Calculated properties

- trimethylsiloxy-functionalized α-cristobalite SiO<sub>2</sub>(101) (2.4 OSiMe3 and 2.4 OH per nm²) with adsorbed CF<sub>4</sub>, associative (non-dissociative) adsorption at 0.61 nm⁻²: r2SCAN+rVV10 (remark: one of several forms of this termination) surface preparation energy (distortion to the adsorption geometry) 0.03 eV, adsorbate distortion energy 0.00 eV, E<sub>int</sub> between the deformed adsorbate and surface -0.34 eV, nonlocal dispersion contribution to the adsorption energy -0.26 eV, zero-point vibrational energy difference upon adsorption 0.02 eV, highest normal-mode wavenumber of the adsorbate in the harmonic approximation 1243 cm^-1